Computed values

At the r²SCAN level, La<sub>4</sub>AgCu<sub>3</sub>O<sub>4</sub>Se<sub>4</sub> (P-42m) shows a G-modulus of 32 GPa and a Young's modulus (Y) of 85 GPa.

According to r²SCAN, MgB<sub>2</sub>C<sub>2</sub> (Cmce) has a computed band gap of 1.30 eV.

At the r²SCAN level, SrSc3HfInCON (Cmcm) (remark: the magnetic order is undecided) shows a max. atomic moment of 0.06 μ_B, a saturation magnetization of 0.03 T and an absolute value of the spin polarization at E<sub>F</sub> of 41 %.

According to r²SCAN, Ba<sub>3</sub>PbSn<sub>4</sub>O<sub>12</sub> (R3m) has an average volume per atom of 14.0 Å³ per atom.

At the r²SCAN level, tetragonal scheelite lutetium niobate shows a calculated density of 7.73 g/cm^3 and a cohesive energy E<sub>c</sub> of 7.11 eV atom⁻¹.

At the r²SCAN level, Pt<sub>8</sub>Cu (I4/mmm) shows a G-modulus of 79 GPa and a Young's modulus (Y) of 216 GPa.

At the r2SCAN+rVV10 level, Cs<sub>2</sub>Cd<sub>3</sub>S<sub>4</sub> (Pnma) shows a calculated density of 4.66 g/cm^3, a formation energy ΔE<sub>cp</sub> relative to the most competing phases of -39 meV/atom and a cohesive energy E<sub>c</sub> of 3.05 eV atom⁻¹.

At the r²SCAN level, LiGdSiO<sub>4</sub> (P4<sub>1</sub>22) shows a heat of formation of -3.04 eV atom⁻¹.

At the r2SCAN+rVV10 level, a neutral Te vacancy in Sr2MgCdAs2Te (R3m) shows a change in net spin moment caused by a single vacancy of 0.00 μ_B.

At the r²SCAN level, WMn4Pb4 (C2/m) shows a weighted surface energy of the Wulff shape of 0.38 J m⁻², a percentage of total facet area from the dominant form in the equilibrium morphology of 39 %, an equilibrium crystal shape (ECS) flatness of 1.05, an elongation of the Wulff polyhedron of 2.5, an ECS sphericity of 0.79 and an energy of formation of a 5 nm nanocrystal of 0.345 eV atom⁻¹.

At the GW (G0W0 from r2SCAN) level, B<sub>2</sub>SeS (P2<sub>1</sub>/m) (start: r²SCAN) shows a computed band gap of 4.01 eV.

At the r²SCAN level, H in an interstitial position (H<sub>i</sub>) in Y<sub>10</sub>Pt<sub>5</sub>Bi (I422) shows a binding energy of a single interstitial H atom of 1.18 eV, a relaxation volume of one H interstitial of 0.0 Å3 and a M<sub>tot</sub>(host cell + one H atom) − M<sub>tot</sub>(host cell) of 0.68 μ_B.

At the HSE06+D3 level, AgIn<sub>3</sub>Sb<sub>2</sub>Te<sub>2</sub> (P-4m2) shows a computed band gap of 0.61 eV.

According to r2SCAN+rVV10, PbTi<sub>2</sub>O<sub>6</sub> (C2/m) has an incompressibility of 163 GPa.

According to r²SCAN, a Rh<sub>3</sub>Al(112) slab (I4/mmm) has a vacuum work function of 4.86 eV.

At the r2SCAN+rVV10 level, a Zr<sub>5</sub>Bi<sub>3</sub>(11-22) slab (P6<sub>3</sub>/mcm) shows a surface energy of 1.20 J m⁻².

At the r²SCAN level, BaPtSi (P2<sub>1</sub>3) shows an incompressibility of 81 GPa.

At the r2SCAN+rVV10 level, Li2BaHfS4 (I-42m) shows a G-modulus of 17 GPa and a Young's modulus (Y) of 46 GPa.

In experiments on TiO (NaCl type, Fm-3m), the density is 4.93 g/cm³ (vacancies on both sublattices). In experiments on TiO (phase not stated), the cohesive energy is 1238.8 kJ/mol, or 6.4197 eV per atom (enthalpy of atomisation at 298.15 K). At the r²SCAN level, titanium monoxide (F-43m) shows a calculated density of 5.09 g/cm^3, a cohesive energy E<sub>c</sub> of 6.46 eV atom⁻¹ and a density of states at the Fermi level of 0.387 per eV per atom.

Measurements on GaP0.5As0.5 (alloy, F-43m) find a band gap of 2.05 eV. At the DD-RSH-CAM with spin-orbit coupling level, chalcopyrite Ga2AsP (I-42d) shows a computed band gap of 2.06 eV.

At the RPBE level, the (001) surface of MnAuHg (Amm2) shows an O adsorption energy (RPBE) of 1.52 eV.

At the derived from HSE06, and from the study of doping limits (r2SCAN, against HSE06's band edges) level, Cs<sub>11</sub>NaMg<sub>2</sub>Ge<sub>16</sub> (P2<sub>1</sub>) shows an energy span from the hole-doping limit to the electron-doping limit of 0.19 eV.

According to RPBE, the (110) surface of Co4Ga3Ge (Im-3m) has a H adsorption energy (RPBE) of -0.24 eV.

According to r²SCAN, Cu3Fe3Ga2Te8 (P-4) (remark: the magnetic order is undecided) has a max. atomic moment of 3.37 μ_B, a saturation magnetization of 0.00 T, an absolute value of the spin polarization at E<sub>F</sub> of 0.00 % and an E(lowest non-FM order) − E(FM) of -65 meV per magnetic atom.

According to r2SCAN+rVV10, a monoclinic MnSb<sub>2</sub>S<sub>4</sub>(001) slab has a surface energy of 0.20 J m⁻².

At the r²SCAN level, FeNi<sub>2</sub>Te (Amm2) shows a weighted surface energy of the Wulff shape of 0.46 J m⁻², a percentage of total facet area from the dominant form in the equilibrium morphology of 73 % and an elongation of the Wulff polyhedron of 1.02.

At the r²SCAN level, ScMoGe (P-62m) shows a mean formation energy of a set of vacancies of 1.94 eV.

At the HSEsol level, Ag<sub>16</sub>Al<sub>8</sub>ReB<sub>7</sub>Se<sub>32</sub> (P-4) shows a heat of formation of -0.41 eV atom⁻¹.

At the r²SCAN level, Bi(IO<sub>3</sub>)<sub>3</sub> (P2<sub>1</sub>/c) shows a STH binding energy of 0.54 eV and a hole polaron level depth (ε<sub>pol</sub> − E<sub>VBM</sub>) of 1.97 eV.

At the r²SCAN level, a BaHf<sub>15</sub>O<sub>31</sub>(101) slab (P1) shows a surface energy of 1.20 J m⁻².

At the r²SCAN level, LiSrAs (P-6m2) shows a heat of formation of -1.12 eV atom⁻¹.

According to r²SCAN, a neutral C vacancy in Ti2BC (Pmma) has a neutral vacancy formation energy E<sub>f</sub> for the highest-electronegativity element of 1.01 eV and a change in net spin moment caused by a single vacancy of 0.00 μ_B.